{"formula": "NbNBr", "sg": "P-3m1", "xc": "DFT (PBE)", "density of states within about 0.4 eV of the Fermi energy [states/eV per atom]": 0.573}